Relaxed structures from a DFT study of these cases:
- tricarbonyl(2,3-dimethylbutadiene)ruthenium adsorbed on Ru(0001), with a full layer of H in fcc hollows
- the reaction Ru(dmbd)(CO)3 → Ru(CO)3* + dmbd* (Ru(dmbd)(CO)3 = tricarbonyl(2,3-dimethylbutadiene)ruthenium) on Ru(0001), with a full layer of H in fcc hollows
- the reaction Ru(dmbd)(CO)3 → Ru(dmbd)(CO)2* + CO* (Ru(dmbd)(CO)3 = tricarbonyl(2,3-dimethylbutadiene)ruthenium) on Ru(0001), with a full layer of H in fcc hollows

They can include metastable forms and reference structures, such as a clean host or a free molecule. Learned potentials proposed many of the starting structures, and made any amorphous part.

A slab (C9H26O3Ru65), relaxed in r2SCAN+rVV10 with the first 32 atoms held:
103
Lattice="10.788 0 0 -5.394 9.3427 0 0 0 30" pbc="T T F"
Ru 0 1.557 6
Ru 2.697 1.557 6
Ru 5.394 1.557 6
Ru 8.091 1.557 6
Ru -1.348 3.893 6
Ru 1.348 3.893 6
Ru 4.045 3.893 6
Ru 6.743 3.893 6
Ru -2.697 6.228 6
Ru 0 6.228 6
Ru 2.697 6.228 6
Ru 5.394 6.228 6
Ru -4.045 8.564 6
Ru -1.348 8.564 6
Ru 1.348 8.564 6
Ru 4.045 8.564 6
Ru 1.348 0.779 8.126
Ru 4.045 0.779 8.126
Ru 6.743 0.779 8.126
Ru 9.44 0.779 8.126
Ru 0 3.114 8.126
Ru 2.697 3.114 8.126
Ru 5.394 3.114 8.126
Ru 8.091 3.114 8.126
Ru -1.348 5.45 8.126
Ru 1.348 5.45 8.126
Ru 4.045 5.45 8.126
Ru 6.743 5.45 8.126
Ru -2.697 7.786 8.126
Ru 0 7.786 8.126
Ru 2.697 7.786 8.126
Ru 5.394 7.786 8.126
Ru -0.004 1.559 10.235
Ru 2.693 1.559 10.236
Ru 5.391 1.559 10.235
Ru 8.088 1.558 10.232
Ru -1.351 3.895 10.234
Ru 1.345 3.895 10.234
Ru 4.042 3.895 10.236
Ru 6.739 3.895 10.236
Ru -2.7 6.23 10.236
Ru -0.003 6.231 10.235
Ru 2.694 6.231 10.233
Ru 5.391 6.23 10.235
Ru -4.049 8.566 10.236
Ru -1.351 8.566 10.234
Ru 1.345 8.566 10.236
Ru 4.041 8.566 10.234
Ru 1.346 0.78 12.345
Ru 4.043 0.779 12.343
Ru 6.74 0.78 12.344
Ru 9.437 0.781 12.344
Ru -0.001 3.115 12.343
Ru 2.693 3.116 12.344
Ru 5.392 3.116 12.344
Ru 8.088 3.115 12.339
Ru -1.35 5.452 12.342
Ru 1.346 5.451 12.344
Ru 4.044 5.452 12.345
Ru 6.738 5.451 12.343
Ru -2.699 7.788 12.343
Ru -0.003 7.787 12.345
Ru 2.695 7.786 12.344
Ru 5.391 7.787 12.344
H 2.695 0.001 13.38
H 5.394 0.004 13.38
H 8.087 -0.001 13.376
H 10.783 0.002 13.38
H -1.348 2.342 13.372
H 1.346 2.338 13.381
H 4.037 2.334 13.374
H 6.747 2.337 13.375
H 0.008 4.67 13.37
H 2.695 4.673 13.38
H 5.383 4.671 13.378
H 8.093 4.658 13.356
H -4.051 7.027 13.37
H -1.354 7.011 13.381
H 1.345 7.008 13.38
H 4.046 7.007 13.381
H 5.414 2.883 15.426
H -1.363 5.111 15.402
H -3.146 5.958 15.374
H 8.419 1.431 15.495
C -1.356 4.311 16.135
C 6.992 5.465 16.088
C 7.017 4.035 16.229
H 6.028 5.949 16.212
C 8.307 3.423 16.25
H -0.375 3.874 16.292
C 5.747 3.258 16.402
C 8.502 1.95 16.457
H 4.955 3.9 16.788
H 9.499 1.749 16.85
H 7.768 1.513 17.132
H 5.855 2.4 17.064
Ru -2.571 4.959 17.851
C -1.755 6.677 18.033
O -1.26 7.709 18.063
C -1.516 3.989 19.116
C 6.758 5.181 19.07
O -0.865 3.385 19.84
O 5.857 5.312 19.764

A slab (C9H26O3Ru65), relaxed in r2SCAN+rVV10 with the first 32 atoms held:
103
Lattice="10.788 0 0 -5.394 9.3427 0 0 0 30" pbc="T T F"
Ru 0 1.557 6
Ru 2.697 1.557 6
Ru 5.394 1.557 6
Ru 8.091 1.557 6
Ru -1.348 3.893 6
Ru 1.348 3.893 6
Ru 4.045 3.893 6
Ru 6.743 3.893 6
Ru -2.697 6.228 6
Ru 0 6.228 6
Ru 2.697 6.228 6
Ru 5.394 6.228 6
Ru -4.045 8.564 6
Ru -1.348 8.564 6
Ru 1.348 8.564 6
Ru 4.045 8.564 6
Ru 1.348 0.779 8.126
Ru 4.045 0.779 8.126
Ru 6.743 0.779 8.126
Ru 9.44 0.779 8.126
Ru 0 3.114 8.126
Ru 2.697 3.114 8.126
Ru 5.394 3.114 8.126
Ru 8.091 3.114 8.126
Ru -1.348 5.45 8.126
Ru 1.348 5.45 8.126
Ru 4.045 5.45 8.126
Ru 6.743 5.45 8.126
Ru -2.697 7.786 8.126
Ru 0 7.786 8.126
Ru 2.697 7.786 8.126
Ru 5.394 7.786 8.126
Ru -0.003 1.559 10.236
Ru 2.693 1.56 10.235
Ru 5.391 1.559 10.235
Ru 8.088 1.56 10.235
Ru -1.352 3.895 10.236
Ru 1.345 3.895 10.236
Ru 4.042 3.895 10.235
Ru 6.739 3.895 10.235
Ru -2.7 6.231 10.237
Ru -0.003 6.23 10.233
Ru 2.694 6.231 10.237
Ru 5.391 6.23 10.234
Ru -4.049 8.566 10.235
Ru -1.352 8.566 10.232
Ru 1.346 8.566 10.233
Ru 4.042 8.566 10.235
Ru 1.347 0.781 12.345
Ru 4.042 0.781 12.341
Ru 6.742 0.782 12.341
Ru 9.437 0.781 12.345
Ru -0.002 3.116 12.346
Ru 2.694 3.116 12.341
Ru 5.392 3.116 12.344
Ru 8.089 3.116 12.341
Ru -1.35 5.45 12.345
Ru 1.346 5.45 12.345
Ru 4.044 5.45 12.345
Ru 6.74 5.45 12.345
Ru -2.7 7.788 12.343
Ru -0.002 7.785 12.34
Ru 2.696 7.787 12.343
Ru 5.392 7.787 12.345
H 2.695 0.006 13.378
H 5.393 0.007 13.365
H 8.091 0.008 13.374
H 10.785 0.002 13.379
H -1.344 2.332 13.378
H 1.34 2.333 13.378
H 4.055 2.328 13.367
H 6.728 2.328 13.369
H -2.698 4.685 13.374
H -0.003 4.67 13.382
H 2.694 4.683 13.376
H 5.392 4.666 13.385
H -4.047 7.009 13.38
H -1.351 7.007 13.375
H 1.343 7.007 13.375
H 4.042 7.01 13.381
H -0.848 8.561 15.397
H 1.228 8.628 15.399
O 3.144 3.082 15.881
O 7.777 3.188 15.853
H -2.325 8.962 16.279
H 2.675 9.126 16.282
C 4.058 2.673 16.443
C 6.889 2.743 16.428
C -1.333 8.518 16.371
C 1.715 8.616 16.373
H -1.469 7.461 16.626
H 1.922 7.571 16.628
C -0.543 9.197 17.448
Ru 5.497 1.98 17.492
C 0.882 9.241 17.45
H 3.117 0.638 18.45
C 4.194 0.54 18.529
C 6.886 0.623 18.532
H 7.955 0.789 18.455
C 5.459 3.307 18.866
H 4.55 0.418 19.545
H 6.535 0.482 19.547
O 5.437 4.064 19.724

A slab (C9H26O3Ru65), relaxed in r2SCAN+rVV10 with the first 32 atoms held:
103
Lattice="10.788 0 0 -5.394 9.3427 0 0 0 30" pbc="T T F"
Ru 0 1.557 6
Ru 2.697 1.557 6
Ru 5.394 1.557 6
Ru 8.091 1.557 6
Ru -1.348 3.893 6
Ru 1.348 3.893 6
Ru 4.045 3.893 6
Ru 6.743 3.893 6
Ru -2.697 6.228 6
Ru 0 6.228 6
Ru 2.697 6.228 6
Ru 5.394 6.228 6
Ru -4.045 8.564 6
Ru -1.348 8.564 6
Ru 1.348 8.564 6
Ru 4.045 8.564 6
Ru 1.348 0.779 8.126
Ru 4.045 0.779 8.126
Ru 6.743 0.779 8.126
Ru 9.44 0.779 8.126
Ru 0 3.114 8.126
Ru 2.697 3.114 8.126
Ru 5.394 3.114 8.126
Ru 8.091 3.114 8.126
Ru -1.348 5.45 8.126
Ru 1.348 5.45 8.126
Ru 4.045 5.45 8.126
Ru 6.743 5.45 8.126
Ru -2.697 7.786 8.126
Ru 0 7.786 8.126
Ru 2.697 7.786 8.126
Ru 5.394 7.786 8.126
Ru -0.004 1.56 10.236
Ru 2.694 1.559 10.232
Ru 5.391 1.56 10.235
Ru 8.088 1.559 10.235
Ru -1.352 3.895 10.236
Ru 1.345 3.894 10.234
Ru 4.043 3.894 10.235
Ru 6.738 3.894 10.234
Ru -2.7 6.231 10.236
Ru -0.003 6.231 10.235
Ru 2.694 6.23 10.233
Ru 5.39 6.231 10.235
Ru -4.049 8.566 10.236
Ru -1.352 8.567 10.235
Ru 1.345 8.566 10.234
Ru 4.043 8.567 10.236
Ru 1.349 0.782 12.343
Ru 4.042 0.781 12.343
Ru 6.741 0.78 12.343
Ru 9.435 0.782 12.342
Ru -0.002 3.116 12.345
Ru 2.695 3.114 12.343
Ru 5.393 3.116 12.345
Ru 8.088 3.115 12.344
Ru -1.35 5.452 12.344
Ru 1.345 5.451 12.343
Ru 4.045 5.453 12.343
Ru 6.739 5.452 12.344
Ru -2.699 7.787 12.345
Ru -0.002 7.786 12.344
Ru 2.695 7.787 12.341
Ru 5.392 7.784 12.342
H 0.012 0.011 13.355
H 2.691 0.001 13.382
H 5.389 0.005 13.373
H 1.344 2.335 13.382
H 4.044 2.338 13.38
H 6.742 2.334 13.382
H -1.352 2.352 13.376
H 0 4.673 13.381
H 2.694 4.668 13.37
H 5.39 4.676 13.382
H 8.087 4.672 13.378
H -4.036 7.001 13.376
H -1.35 7.011 13.381
H 1.349 7.007 13.377
H 4.031 7.006 13.371
H 2.683 9.334 13.369
H 9.815 0.638 15.351
H 5.511 8.328 15.371
H 2.74 5.721 15.537
H 0.927 8.466 15.506
C 9.024 0.56 16.088
C 5.118 7.648 16.118
H 8.452 1.474 16.215
H 5.731 6.766 16.271
C 3.699 7.477 16.27
C 2.912 8.668 16.254
C 3.103 6.119 16.491
C 1.427 8.66 16.462
H 6.48 0.29 16.815
H 3.857 5.426 16.866
H 2.265 6.127 17.186
H 1.099 7.899 17.168
Ru 4.455 8.854 17.84
C 0.637 0.583 17.976
O 1.578 1.234 17.978
C 8.738 0.455 19.078
C 4.9 7.49 19.106
O 8.049 1.034 19.786
O 5.174 6.647 19.83

A slab (C9H26O3Ru65), relaxed in r2SCAN+rVV10 with the first 32 atoms held:
103
Lattice="10.788 0 0 -5.394 9.3427 0 0 0 30" pbc="T T F"
Ru 0 1.557 6
Ru 2.697 1.557 6
Ru 5.394 1.557 6
Ru 8.091 1.557 6
Ru -1.348 3.893 6
Ru 1.348 3.893 6
Ru 4.045 3.893 6
Ru 6.743 3.893 6
Ru -2.697 6.228 6
Ru 0 6.228 6
Ru 2.697 6.228 6
Ru 5.394 6.228 6
Ru -4.045 8.564 6
Ru -1.348 8.564 6
Ru 1.348 8.564 6
Ru 4.045 8.564 6
Ru 1.348 0.779 8.126
Ru 4.045 0.779 8.126
Ru 6.743 0.779 8.126
Ru 9.44 0.779 8.126
Ru 0 3.114 8.126
Ru 2.697 3.114 8.126
Ru 5.394 3.114 8.126
Ru 8.091 3.114 8.126
Ru -1.348 5.45 8.126
Ru 1.348 5.45 8.126
Ru 4.045 5.45 8.126
Ru 6.743 5.45 8.126
Ru -2.697 7.786 8.126
Ru 0 7.786 8.126
Ru 2.697 7.786 8.126
Ru 5.394 7.786 8.126
Ru 2.686 1.563 10.232
Ru 5.391 1.557 10.231
Ru 8.096 1.561 10.233
Ru -1.328 3.888 10.238
Ru 1.323 3.891 10.239
Ru 4.044 3.894 10.226
Ru 6.734 3.894 10.222
Ru -2.691 6.225 10.243
Ru 0 6.215 10.243
Ru 5.391 6.231 10.216
Ru -4.048 8.565 10.231
Ru -1.352 8.57 10.224
Ru 1.345 8.568 10.225
Ru 4.042 8.568 10.233
Ru -0.002 1.592 10.254
Ru 2.685 6.223 10.253
Ru 1.366 0.761 12.324
Ru 4.042 0.774 12.337
Ru 6.741 0.773 12.339
Ru 9.418 0.766 12.328
Ru 2.714 3.11 12.326
Ru 5.393 3.116 12.337
Ru 8.07 3.112 12.322
Ru -1.352 5.453 12.339
Ru 4.06 5.453 12.334
Ru 6.727 5.454 12.33
Ru -2.695 7.784 12.338
Ru -0.01 7.797 12.324
Ru 2.701 7.79 12.331
Ru 5.39 7.781 12.329
Ru 1.338 5.449 12.377
Ru -0.006 3.096 12.958
H 2.761 4.667 13.346
H 8.06 4.669 13.337
H 1.339 7.061 13.309
H 5.395 9.32 13.343
H 5.395 0.002 13.376
H 1.535 2.258 13.399
H 4.059 2.331 13.366
H 6.722 2.325 13.364
H 9.237 2.288 13.411
H 5.399 4.673 13.387
H -4.041 7 13.373
H -1.341 7.043 13.363
H 4.036 6.998 13.378
H -2.694 9.327 13.381
H 2.684 9.337 13.383
H -0.005 4.798 13.608
C -0.01 2.496 14.814
H -2.293 5.802 15.213
H 7.497 3.68 15.336
O -0.087 1.526 15.474
Ru 0.427 4.54 15.63
C 1.239 6.3 15.585
C 2.102 3.713 15.838
O 1.711 7.302 15.873
C -1.6 5.576 16.013
H 8.373 2.318 16.055
O 3.119 3.248 16.093
C 8.031 3.339 16.221
C -1.661 4.29 16.587
H -1.273 6.435 16.584
H 7.312 3.315 17.047
C -0.608 3.912 17.485
H 9.735 1.794 17.624
C 0.377 4.915 17.75
H 0.079 5.942 17.928
C -0.558 2.586 18.176
H 1.244 4.609 18.326
H 0.474 2.284 18.357
H -1.049 2.686 19.15

A slab (C9H26O3Ru65), relaxed in r2SCAN+rVV10 with the first 32 atoms held:
103
Lattice="10.788 0 0 -5.394 9.3427 0 0 0 30" pbc="T T F"
Ru 0 1.557 6
Ru 2.697 1.557 6
Ru 5.394 1.557 6
Ru 8.091 1.557 6
Ru -1.348 3.893 6
Ru 1.348 3.893 6
Ru 4.045 3.893 6
Ru 6.743 3.893 6
Ru -2.697 6.228 6
Ru 0 6.228 6
Ru 2.697 6.228 6
Ru 5.394 6.228 6
Ru -4.045 8.564 6
Ru -1.348 8.564 6
Ru 1.348 8.564 6
Ru 4.045 8.564 6
Ru 1.348 0.779 8.126
Ru 4.045 0.779 8.126
Ru 6.743 0.779 8.126
Ru 9.44 0.779 8.126
Ru 0 3.114 8.126
Ru 2.697 3.114 8.126
Ru 5.394 3.114 8.126
Ru 8.091 3.114 8.126
Ru -1.348 5.45 8.126
Ru 1.348 5.45 8.126
Ru 4.045 5.45 8.126
Ru 6.743 5.45 8.126
Ru -2.697 7.786 8.126
Ru 0 7.786 8.126
Ru 2.697 7.786 8.126
Ru 5.394 7.786 8.126
Ru -0.001 1.558 10.216
Ru 2.696 1.558 10.231
Ru 5.392 1.552 10.232
Ru 8.091 1.563 10.224
Ru -1.352 3.894 10.228
Ru 1.346 3.905 10.249
Ru 4.045 3.894 10.229
Ru 6.738 3.895 10.231
Ru -2.692 6.234 10.231
Ru 2.68 6.238 10.237
Ru 5.393 6.23 10.226
Ru 0.006 6.251 10.235
Ru 1.328 8.549 10.239
Ru -4.048 8.566 10.232
Ru 4.033 8.561 10.249
Ru -1.322 8.549 10.257
Ru 1.344 0.783 12.33
Ru 4.04 0.806 12.326
Ru 6.75 0.803 12.325
Ru 9.448 0.793 12.331
Ru -0.007 3.099 12.335
Ru 2.697 3.111 12.338
Ru 5.387 3.118 12.34
Ru 8.091 3.115 12.338
Ru -1.366 5.445 12.32
Ru 4.052 5.454 12.318
Ru 6.734 5.457 12.337
Ru -2.725 7.778 12.329
Ru 2.7 7.79 12.341
Ru 5.388 7.787 12.342
Ru 1.35 5.456 12.364
Ru -0.023 7.804 12.931
H 2.67 0.004 13.344
H 8.098 0.035 13.343
H -0.008 4.625 13.328
H 2.721 4.629 13.329
H 10.783 0 13.374
H 5.458 0.197 13.402
H -1.348 2.346 13.39
H 1.346 2.345 13.377
H 6.745 2.35 13.374
H 4.036 2.357 13.386
H 5.401 4.67 13.369
H 8.065 4.662 13.361
H -1.502 6.899 13.413
H 4.068 7.008 13.365
H 6.725 7.008 13.385
H 1.428 6.921 13.594
C -0.472 8.156 14.835
H -1.151 4.691 15.158
O -1.273 8.771 15.445
C 2.733 5.718 15.542
Ru 1.121 6.842 15.552
H 0.485 3.16 15.777
O 3.712 5.198 15.821
C 2.215 8.33 15.8
C -0.814 5.41 15.893
H -1.488 6.231 16.092
O 2.857 9.226 16.114
C 0.738 3.645 16.721
C 0.211 5.05 16.745
H 1.813 3.573 16.87
H -0.792 7.554 17.323
H 0.254 3.081 17.523
C 0.259 7.38 17.502
C 0.812 6.08 17.586
H 0.754 8.165 18.062
H 2.604 5.013 18.206
C 1.909 5.772 18.559
H 2.473 6.675 18.793
H 1.465 5.408 19.491

A slab (C9H26O3Ru65), relaxed in r2SCAN+rVV10 with the first 32 atoms held:
103
Lattice="10.788 0 0 -5.394 9.3427 0 0 0 30" pbc="T T F"
Ru 0 1.557 6
Ru 2.697 1.557 6
Ru 5.394 1.557 6
Ru 8.091 1.557 6
Ru -1.348 3.893 6
Ru 1.348 3.893 6
Ru 4.045 3.893 6
Ru 6.743 3.893 6
Ru -2.697 6.228 6
Ru 0 6.228 6
Ru 2.697 6.228 6
Ru 5.394 6.228 6
Ru -4.045 8.564 6
Ru -1.348 8.564 6
Ru 1.348 8.564 6
Ru 4.045 8.564 6
Ru 1.348 0.779 8.126
Ru 4.045 0.779 8.126
Ru 6.743 0.779 8.126
Ru 9.44 0.779 8.126
Ru 0 3.114 8.126
Ru 2.697 3.114 8.126
Ru 5.394 3.114 8.126
Ru 8.091 3.114 8.126
Ru -1.348 5.45 8.126
Ru 1.348 5.45 8.126
Ru 4.045 5.45 8.126
Ru 6.743 5.45 8.126
Ru -2.697 7.786 8.126
Ru 0 7.786 8.126
Ru 2.697 7.786 8.126
Ru 5.394 7.786 8.126
Ru -0.003 1.559 10.236
Ru 2.693 1.559 10.235
Ru 5.391 1.56 10.235
Ru 8.087 1.559 10.234
Ru -1.352 3.895 10.235
Ru 1.346 3.895 10.236
Ru 4.042 3.895 10.236
Ru 6.739 3.896 10.235
Ru -2.7 6.231 10.237
Ru -0.004 6.23 10.233
Ru 2.694 6.231 10.236
Ru 5.391 6.23 10.235
Ru -4.049 8.567 10.236
Ru -1.352 8.566 10.232
Ru 1.345 8.566 10.236
Ru 4.042 8.566 10.233
Ru 1.347 0.781 12.345
Ru 4.041 0.78 12.342
Ru 6.741 0.78 12.34
Ru 9.438 0.779 12.342
Ru 0 3.116 12.344
Ru 2.694 3.115 12.341
Ru 5.392 3.117 12.346
Ru 8.088 3.118 12.343
Ru -1.35 5.451 12.345
Ru 1.346 5.451 12.344
Ru 4.044 5.452 12.346
Ru 6.74 5.45 12.342
Ru -2.699 7.788 12.343
Ru -0.004 7.785 12.343
Ru 2.696 7.787 12.345
Ru 5.391 7.787 12.343
H 2.696 0.006 13.382
H 8.091 0.001 13.378
H 10.784 0.003 13.379
H -1.343 2.337 13.368
H 1.337 2.334 13.378
H 4.058 2.326 13.37
H 6.735 2.343 13.374
H -2.691 4.669 13.378
H 0 4.671 13.382
H 2.695 4.684 13.375
H 5.378 4.666 13.38
H -4.048 7.023 13.366
H -1.353 7.006 13.381
H 1.345 7.012 13.379
H 4.045 7.006 13.382
H -0.011 9.338 13.363
H 6.459 0.785 15.353
H 8.093 2.051 15.383
O 6.804 5.823 15.834
O 3.057 3.11 15.859
H 5.009 0.242 16.204
C 6.075 0.448 16.315
H -1.789 3.256 16.305
C 8.498 2.289 16.366
C 4.038 3.293 16.425
C 6.322 4.96 16.418
H 9.262 1.538 16.598
H 1.176 8.843 16.554
C 6.316 1.436 17.414
C 7.453 2.296 17.44
Ru 5.612 3.541 17.481
H 4.441 1.056 18.394
C 5.375 1.598 18.49
C 7.523 3.225 18.535
H 8.299 3.98 18.475
C 4.821 4.595 18.864
H 5.728 1.689 19.509
H 7.306 2.894 19.543
O 4.374 5.193 19.731

A slab (C9H26O3Ru65), relaxed in r2SCAN+rVV10 with the first 32 atoms held:
103
Lattice="10.788 0 0 -5.394 9.3427 0 0 0 30" pbc="T T F"
Ru 0 1.557 6
Ru 2.697 1.557 6
Ru 5.394 1.557 6
Ru 8.091 1.557 6
Ru -1.348 3.893 6
Ru 1.348 3.893 6
Ru 4.045 3.893 6
Ru 6.743 3.893 6
Ru -2.697 6.228 6
Ru 0 6.228 6
Ru 2.697 6.228 6
Ru 5.394 6.228 6
Ru -4.045 8.564 6
Ru -1.348 8.564 6
Ru 1.348 8.564 6
Ru 4.045 8.564 6
Ru 1.348 0.779 8.126
Ru 4.045 0.779 8.126
Ru 6.743 0.779 8.126
Ru 9.44 0.779 8.126
Ru 0 3.114 8.126
Ru 2.697 3.114 8.126
Ru 5.394 3.114 8.126
Ru 8.091 3.114 8.126
Ru -1.348 5.45 8.126
Ru 1.348 5.45 8.126
Ru 4.045 5.45 8.126
Ru 6.743 5.45 8.126
Ru -2.697 7.786 8.126
Ru 0 7.786 8.126
Ru 2.697 7.786 8.126
Ru 5.394 7.786 8.126
Ru -0.002 1.578 10.226
Ru 2.683 1.563 10.224
Ru 5.394 1.555 10.226
Ru 8.097 1.56 10.237
Ru -1.334 3.888 10.233
Ru 4.04 3.892 10.223
Ru 6.741 3.895 10.227
Ru -2.692 6.228 10.227
Ru 0 6.221 10.245
Ru 2.688 6.236 10.246
Ru 5.39 6.232 10.219
Ru -4.049 8.567 10.224
Ru -1.348 8.565 10.233
Ru 1.348 8.562 10.245
Ru 4.039 8.566 10.243
Ru 1.327 3.894 10.256
Ru 1.355 0.77 12.324
Ru 4.046 0.79 12.324
Ru 6.737 0.798 12.332
Ru 9.433 0.777 12.327
Ru 2.719 3.1 12.324
Ru 5.389 3.114 12.332
Ru 8.073 3.117 12.332
Ru 4.068 5.444 12.316
Ru -1.368 5.464 12.337
Ru 6.738 5.455 12.331
Ru -2.712 7.776 12.329
Ru 5.406 7.778 12.323
Ru 1.35 5.467 12.361
Ru 0.001 7.792 12.367
Ru 2.691 7.786 12.414
Ru -0.006 3.1 12.839
H 5.362 0.003 13.343
H 8.107 0.046 13.349
H 2.748 4.638 13.3
H 4.103 6.972 13.33
H -2.71 9.332 13.33
H 9.25 2.235 13.402
H 1.513 2.251 13.41
H 4.061 2.332 13.382
H 6.729 2.354 13.374
H 5.395 4.673 13.375
H 8.084 4.673 13.379
H -0.034 4.81 13.405
H -4.045 7.009 13.382
H -1.365 7.015 13.362
H 5.39 9.337 13.362
H 1.27 7.077 13.476
C -0.085 3.022 14.675
H 3.766 0.206 15.223
Ru 1.61 7.242 15.339
H 6.076 0.755 15.375
H -2.103 7.849 15.386
C 2.124 5.435 15.459
C 3.363 7.906 15.477
O -0.171 2.957 15.82
O 2.496 4.408 15.825
O 4.376 8.325 15.824
C -1.591 8.679 15.875
C 0.882 9.269 16.047
H -1.55 5.933 16.333
C -0.193 8.371 16.294
H 6.996 0.157 16.824
H -2.162 8.922 16.779
C 0.115 7.158 16.974
C -0.9 6.078 17.197
H -0.411 5.131 17.42
C 1.459 7.063 17.473
H 1.754 6.116 17.913
H 1.92 7.924 17.946
H -1.536 6.335 18.051

A slab (C9H26O3Ru65), relaxed in r2SCAN+rVV10 with the first 32 atoms held:
103
Lattice="10.788 0 0 -5.394 9.3427 0 0 0 30" pbc="T T F"
Ru 0 1.557 6
Ru 2.697 1.557 6
Ru 5.394 1.557 6
Ru 8.091 1.557 6
Ru -1.348 3.893 6
Ru 1.348 3.893 6
Ru 4.045 3.893 6
Ru 6.743 3.893 6
Ru -2.697 6.228 6
Ru 0 6.228 6
Ru 2.697 6.228 6
Ru 5.394 6.228 6
Ru -4.045 8.564 6
Ru -1.348 8.564 6
Ru 1.348 8.564 6
Ru 4.045 8.564 6
Ru 1.348 0.779 8.126
Ru 4.045 0.779 8.126
Ru 6.743 0.779 8.126
Ru 9.44 0.779 8.126
Ru 0 3.114 8.126
Ru 2.697 3.114 8.126
Ru 5.394 3.114 8.126
Ru 8.091 3.114 8.126
Ru -1.348 5.45 8.126
Ru 1.348 5.45 8.126
Ru 4.045 5.45 8.126
Ru 6.743 5.45 8.126
Ru -2.697 7.786 8.126
Ru 0 7.786 8.126
Ru 2.697 7.786 8.126
Ru 5.394 7.786 8.126
Ru -0.002 1.564 10.246
Ru 2.696 1.561 10.235
Ru 5.391 1.561 10.234
Ru 8.086 1.56 10.234
Ru -1.351 3.89 10.234
Ru 1.346 3.893 10.241
Ru 4.044 3.894 10.235
Ru 6.738 3.894 10.234
Ru -2.702 6.23 10.241
Ru -0.004 6.231 10.215
Ru 2.699 6.232 10.234
Ru 5.391 6.227 10.235
Ru -4.044 8.563 10.246
Ru -1.355 8.57 10.233
Ru 1.347 8.567 10.241
Ru 4.038 8.564 10.244
Ru 1.346 0.78 12.348
Ru 4.039 0.784 12.341
Ru 6.744 0.79 12.339
Ru 9.435 0.783 12.348
Ru -0.001 3.093 12.334
Ru 2.7 3.109 12.34
Ru 5.389 3.12 12.346
Ru 8.087 3.113 12.34
Ru 1.34 5.449 12.34
Ru -1.35 5.459 12.344
Ru 4.049 5.453 12.343
Ru 6.727 5.45 12.341
Ru -2.719 7.797 12.338
Ru 0.002 7.784 12.341
Ru 2.714 7.801 12.335
Ru 5.389 7.786 12.347
H 2.708 0.003 13.392
H 5.382 0.006 13.354
H 8.082 0.009 13.388
H 10.784 0.002 13.379
H 1.345 2.334 13.385
H 4.048 2.331 13.376
H 6.744 2.345 13.366
H 9.43 2.349 13.389
H 2.701 4.683 13.353
H 5.384 4.673 13.383
H 8.09 4.661 13.355
H 4.033 7 13.39
H 6.737 7.004 13.387
H 0.105 4.719 13.5
H -1.372 6.879 13.519
H 1.251 7.096 13.497
Ru 0.008 6.233 14.717
H 5.438 1.641 15.471
H 2.694 3.11 15.471
C -0.865 4.886 15.73
C 1.652 6.156 15.665
C -0.669 7.685 15.729
H 6.993 2.394 15.848
H 6.831 4.761 15.889
H 3.239 1.602 16.176
C 5.988 2.207 16.229
O 2.642 6.174 16.232
O -1.373 4.07 16.349
C 5.844 4.684 16.332
C 2.907 2.612 16.425
O -1.082 8.547 16.356
C 5.291 3.491 16.569
H 5.32 5.603 16.563
H 1.977 2.538 16.991
H 6.058 1.562 17.111
C 3.948 3.379 17.187
C 3.686 3.949 18.364
H 2.704 3.872 18.818
H 4.448 4.498 18.904

A slab (C9H26O3Ru65), relaxed in r2SCAN+rVV10 with the first 32 atoms held:
103
Lattice="10.788 0 0 -5.394 9.3427 0 0 0 30" pbc="T T F"
Ru 0 1.557 6
Ru 2.697 1.557 6
Ru 5.394 1.557 6
Ru 8.091 1.557 6
Ru -1.348 3.893 6
Ru 1.349 3.893 6
Ru 4.046 3.893 6
Ru 6.743 3.893 6
Ru -2.697 6.229 6
Ru 0 6.229 6
Ru 2.697 6.229 6
Ru 5.394 6.229 6
Ru -4.045 8.564 6
Ru -1.348 8.564 6
Ru 1.349 8.564 6
Ru 4.046 8.564 6
Ru 1.349 0.779 8.126
Ru 4.045 0.779 8.126
Ru 6.743 0.779 8.126
Ru 9.44 0.779 8.126
Ru 0 3.114 8.126
Ru 2.697 3.114 8.126
Ru 5.394 3.114 8.126
Ru 8.091 3.114 8.126
Ru -1.348 5.45 8.126
Ru 1.349 5.45 8.126
Ru 4.046 5.45 8.126
Ru 6.743 5.45 8.126
Ru -2.697 7.786 8.126
Ru 0 7.786 8.126
Ru 2.697 7.786 8.126
Ru 5.394 7.786 8.126
Ru -0.008 1.559 10.237
Ru 2.694 1.559 10.213
Ru 5.393 1.559 10.239
Ru 8.088 1.558 10.233
Ru -1.346 3.892 10.246
Ru 1.345 3.898 10.239
Ru 4.045 3.896 10.24
Ru -2.701 6.235 10.247
Ru -0.001 6.232 10.231
Ru 2.694 6.233 10.235
Ru 5.389 6.231 10.232
Ru -4.049 8.562 10.238
Ru -1.35 8.564 10.237
Ru 1.349 8.565 10.234
Ru 4.04 8.564 10.232
Ru 6.736 3.892 10.251
Ru 1.349 0.781 12.332
Ru 4.039 0.785 12.341
Ru 6.749 0.78 12.34
Ru 9.427 0.782 12.341
Ru -0.022 3.127 12.336
Ru 2.693 3.109 12.342
Ru 5.41 3.127 12.337
Ru -1.35 5.452 12.345
Ru 1.34 5.46 12.341
Ru 4.046 5.458 12.34
Ru -2.703 7.765 12.333
Ru 0.002 7.782 12.337
Ru 2.693 7.788 12.349
Ru 5.385 7.779 12.339
Ru 8.09 3.115 12.351
Ru 6.738 5.454 12.354
H 2.695 4.687 13.348
H 0.007 9.339 13.347
H 5.373 9.335 13.341
H 8.089 0.004 13.387
H -1.333 2.316 13.385
H 6.736 2.323 13.379
H -2.692 4.681 13.369
H 0.006 4.677 13.389
H 5.366 4.663 13.381
H -4.052 7.037 13.382
H -1.346 7.028 13.372
H 1.345 7.01 13.386
H 4.045 7.008 13.386
H 2.667 0.037 13.507
H 1.388 2.334 13.516
H 3.995 2.287 13.521
Ru 2.662 1.537 14.719
H 5.744 3.104 15.418
H -1.496 6.01 15.417
C 3.996 0.606 15.696
C 1.202 0.807 15.679
C 2.758 3.145 15.721
H 5.262 5.211 16
C 6.15 5.827 16.043
H 5.997 6.899 16.003
H 8.98 2.255 16.145
C 8.837 3.329 16.125
H -1.06 3.94 16.051
C 7.386 5.31 16.147
H -2.519 7.259 16.127
C 7.604 3.859 16.187
C -2.211 6.217 16.219
O 4.776 0.032 16.303
O 0.331 0.365 16.276
H 6.711 1.916 16.297
C 6.408 2.961 16.278
O 2.809 4.105 16.34
H 5.818 3.174 17.175
H -1.675 6.095 17.164
